Simulation summary

According to HSE06 hybrid DFT, a sodium atom occupying an aluminum lattice site in sapphire (aluminum oxide) (charge 0, spin 1, about C1 symmetry, nucleus: O with 3 Al at 1.87 to 1.96 Å and 1 Na at 2.11 Å, with the most spin, mean of 2 alike) has an isotropic hyperfine parameter a for ¹⁷O of -25.1 MHz, an A_dip(¹⁷O) (A∥ = A_iso + 2A_dip) of -51.3 MHz, a ¹⁷O NQCC of -10.5 MHz, a quadrupole asymmetry parameter of 0.22, an atomic spin population (Voronoi partitioning) of 0.630 electrons and a N_s↑ − N_s↓ in the atom's PAW sphere of 0.011 electrons.
According to HSE06 hybrid DFT, a defect pair of a nitrogen atom occupying an oxygen lattice site and a tin atom occupying a hafnium lattice site in monoclinic hafnia (charge +2, spin 1/2, on the O site with 3 Hf at a mean 2.08 Å, about C1 symmetry, nucleus: O with 3 Hf at 2.05 to 2.11 Å, 2.71 Å from the atom with the most spin) has an isotropic hyperfine parameter a for ¹⁷O of -8.70 MHz, an A_dip(¹⁷O) (A∥ = A_iso + 2A_dip) of -4.74 MHz, a ¹⁷O NQCC of -0.91 MHz, a quadrupole asymmetry parameter of 0.50, an atomic spin population (Voronoi partitioning) of 0.026 electrons and a N_s↑ − N_s↓ in the atom's PAW sphere of 0.001 electrons.